Simulation summary

ordered PbSnTe0.5S1.5 [P4/mmm] by MS1 → volume per atom 27.7 Å^3/atom